Computed values

Task: estimate the r2SCAN+rVV10 with HSE06 band edges result for a W-on-Mg substitution in CdMg₃Te₄ in P4̄3m (chemically ordered alloy, elemental reservoirs (Δμ_i = 0 for all species)) (remark: not checked against measurements).
Answer: energy of defect formation with the Fermi level at the gap centre 5.52 eV and favored charge state for the Fermi level at the gap center 1 e

Task: estimate the r2SCAN with HSE06 band edges result for a Bi-on-Al substitution in yttrium aluminum garnet (Y₃Al₅O₁₂) (Wyckoff 16a site with 6 O neighbours, mean distance 1.92 Å, chemical potentials set to the elemental phases) (remark: not checked against measurements).
Answer: energy of defect formation with the Fermi level at the gap centre 7.53 eV and favored charge state for the Fermi level at the gap center 0.00 e

Task: estimate the rev-vdW-DF2 with HSE06 band edges result for a Br-on-S substitution in wurtzite cadmium(II) sulfide in P6₃mc (Δμ_i = 0 for all elements, relative to the elemental phases) (remark: not checked against measurements).
Answer: energy of defect formation with the Fermi level at the gap centre -0.20 eV and favored charge state for the Fermi level at the gap center 1 e

Q: What does r2SCAN+rVV10 with HSE06 band edges give for an interstitial Ti atom in BiSbTe₃ in P2/m (chemically ordered alloy, elemental reservoirs (Δμ_i = 0 for all species)) (remark: an unsure finite-size correction; a lower state may be missing; not checked against measurements)?
A: The energy of defect formation with the Fermi level at the gap centre is -0.31 eV and the favored charge state for the Fermi level at the gap center is 2 e.

Q: What does rev-vdW-DF2 with HSE06 band edges give for a Sr-on-In substitution in Al₃InP₄ in P4̄3m (chemically ordered alloy, elemental reservoirs (Δμ_i = 0 for all species)) (remark: not checked against measurements)?
A: The energy of defect formation with the Fermi level at the gap centre is 0.74 eV and the favored charge state for the Fermi level at the gap center is -1 e.

Task: estimate the r2SCAN+rVV10 with HSE06 band edges result for a Ti-on-Al substitution in Al₄AsSb₃ in P4̄3m (chemically ordered alloy, elemental reservoirs (Δμ_i = 0 for all species)) (remark: not checked against measurements).
Answer: energy of defect formation with the Fermi level at the gap centre 0.84 eV and favored charge state for the Fermi level at the gap center 0.00 e

Q: What does HSE give for Sc on Ta's site in Aurivillius-phase SrBi2Ta2O9 in Cmc21 (with the pure elements as reservoirs) (remark: a hybrid suits this metal reservoir poorly; not checked against measurements)?
A: The energy of defect formation with the Fermi level at the gap centre is 1.37 eV, the favored charge state for the Fermi level at the gap center is -2 e, the formation energy (charge +2, Fermi level at VBM) is 1.31 eV, the formation energy (charge +1, Fermi level at VBM) is 2.14 eV and the formation energy (charge -2, Fermi level at VBM) is 5.13 eV.

Q: What does rev-vdW-DF2 with HSE06 band edges give for a Pd-on-As substitution in α-arsenic(III) telluride in C2/m (4i lattice site bonded to 6 Te, mean bond length 2.87 Å, formation energies referenced to the elements in their standard phases) (remark: not checked against measurements)?
A: The energy of defect formation with the Fermi level at the gap centre is -0.51 eV and the favored charge state for the Fermi level at the gap center is 1 e.

Task: estimate the r2SCAN with HSE06 band edges result for Zr on Zn's site in MgZn7Se8 in F-43m (an ordered alloy, on the 4b site with 4 Se neighbours at a mean 2.47 Å, with the pure elements as reservoirs) (remark: not checked against measurements).
Answer: energy of defect formation with the Fermi level at the gap centre -0.16 eV and favored charge state for the Fermi level at the gap center 2 e

Q: What does rev-vdW-DF2 with HSE06 band edges give for a Te-on-Se substitution in arsenic(III) selenide in C2/m (4i lattice site bonded to 3 As, mean bond length 2.62 Å, formation energies referenced to the elements in their standard phases) (remark: a lower state may be missing; not checked against measurements)?
A: The energy of defect formation with the Fermi level at the gap centre is 0.22 eV and the favored charge state for the Fermi level at the gap center is 0.00 e.

Q: What does rev-vdW-DF2 with HSE06 band edges give for a Si-on-Sb substitution in AlGaSb₂ in P4̄m2 (chemically ordered alloy, elemental reservoirs (Δμ_i = 0 for all species)) (remark: not checked against measurements)?
A: The energy of defect formation with the Fermi level at the gap centre is 0.50 eV and the favored charge state for the Fermi level at the gap center is -1 e.

Q: What does rev-vdW-DF2 with HSE06 band edges give for Ga on Zn's site in MgZnO2 in Pmc21 (an ordered alloy, with the pure elements as reservoirs) (remark: not checked against measurements)?
A: The energy of defect formation with the Fermi level at the gap centre is -1.65 eV and the favored charge state for the Fermi level at the gap center is 1 e.

Task: estimate the HSE result for a Te-on-P substitution in Al₃GaP₄ in P4̄3m (chemically ordered alloy, elemental reservoirs (Δμ_i = 0 for all species)) (remark: not checked against measurements).
Answer: energy of defect formation with the Fermi level at the gap centre 0.62 eV, favored charge state for the Fermi level at the gap center 1 e and formation energy (charge +1, Fermi level at VBM) -0.54 eV

Task: estimate the HSE result for a Te-on-As substitution in Al₃As₄In in P4̄3m (chemically ordered alloy, elemental reservoirs (Δμ_i = 0 for all species)) (remark: not checked against measurements).
Answer: energy of defect formation with the Fermi level at the gap centre 0.38 eV, favored charge state for the Fermi level at the gap center 1 e and formation energy (charge +1, Fermi level at VBM) -0.70 eV

Task: estimate the r2SCAN+rVV10 with HSE06 band edges result for an Au-on-Ga substitution in zinc-blende gallium(III) antimonide in F4̄3m (Δμ_i = 0 for all elements, relative to the elemental phases) (remark: an unsure finite-size correction; not checked against measurements).
Answer: energy of defect formation with the Fermi level at the gap centre 1.33 eV and favored charge state for the Fermi level at the gap center -2 e

Q: What does HSE give for a Bi-on-Zn substitution in zinc telluride in F4̄3m (Δμ_i = 0 for all elements, relative to the elemental phases) (remark: not checked against measurements)?
A: The energy of defect formation with the Fermi level at the gap centre is 2.61 eV, the favored charge state for the Fermi level at the gap center is 1 e, the formation energy (charge +1, Fermi level at VBM) is 1.45 eV, the formation energy (charge 0, Fermi level at VBM) is 2.96 eV and the formation energy (charge -1, Fermi level at VBM) is 4.81 eV.

Task: estimate the r2SCAN+rVV10 with HSE06 band edges result for an interstitial Co atom in 2H-molybdenum(IV) selenide (Δμ_i = 0 for all elements, relative to the elemental phases) (remark: a lower state may be missing; not checked against measurements).
Answer: energy of defect formation with the Fermi level at the gap centre 1.71 eV and favored charge state for the Fermi level at the gap center 1 e

Q: What does rev-vdW-DF2 with HSE06 band edges give for a Ce-on-Al substitution in Al₇N₈Sc in Cm (chemically ordered alloy, 2a site, 4 N neighbors, mean bond length 1.91 Å, elemental reservoirs) (remark: not converged with the cell's size; not checked against measurements)?
A: The energy of defect formation with the Fermi level at the gap centre is 2.13 eV and the favored charge state for the Fermi level at the gap center is 1 e.

Task: estimate the rev-vdW-DF2 with HSE06 band edges result for Er on Sc's site in cubic Sc2O3 in Ia-3 (on the 24d site with 6 O neighbours at a mean 2.12 Å, with the pure elements as reservoirs) (remark: the guest's 4f shell is frozen; not checked against measurements).
Answer: energy of defect formation with the Fermi level at the gap centre 0.47 eV and favored charge state for the Fermi level at the gap center 0.00 e

Task: estimate the rev-vdW-DF2 with HSE06 band edges result for a Mn-on-Zr substitution in hafnium zirconate in Cmmm (Δμ_i = 0 for all elements, relative to the elemental phases) (remark: not checked against measurements).
Answer: energy of defect formation with the Fermi level at the gap centre 5.82 eV and favored charge state for the Fermi level at the gap center -1 e

Q: What does HSE give for a Gd-on-Sb substitution in orthorhombic antimony(III) selenide (4c Wyckoff site, 6 Se neighbors at an average of 2.95 Å, chemical potentials referenced to the elemental phases (Δμ_i = 0)) (remark: the guest's 4f shell is frozen; not checked against measurements)?
A: The energy of defect formation with the Fermi level at the gap centre is -4.47 eV, the favored charge state for the Fermi level at the gap center is 0.00 e, the formation energy (charge +2, Fermi level at VBM) is -5.14 eV, the formation energy (charge 0, Fermi level at VBM) is -4.47 eV and the formation energy (charge -2, Fermi level at VBM) is -1.71 eV.

Task: estimate the rev-vdW-DF2 with HSE06 band edges result for a Ce-on-Al substitution in AlInP₂ in P4̄m2 (Δμ_i = 0 for all elements, relative to the elemental phases) (remark: not checked against measurements).
Answer: energy of defect formation with the Fermi level at the gap centre 0.80 eV and favored charge state for the Fermi level at the gap center 0.00 e

Task: estimate the rev-vdW-DF2 with HSE06 band edges result for an Er-on-Ga substitution in 3C-gallium monophosphide (Δμ_i = 0 for all elements, relative to the elemental phases) (remark: the guest's 4f shell is frozen; not checked against measurements).
Answer: energy of defect formation with the Fermi level at the gap centre 0.04 eV and favored charge state for the Fermi level at the gap center 0.00 e

Task: estimate the r2SCAN with HSE06 band edges result for a F-on-S substitution in S₃SeZn₄ in P4̄3m (chemically ordered alloy, elemental reservoirs (Δμ_i = 0 for all species)) (remark: not checked against measurements).
Answer: energy of defect formation with the Fermi level at the gap centre -1.01 eV and favored charge state for the Fermi level at the gap center 1 e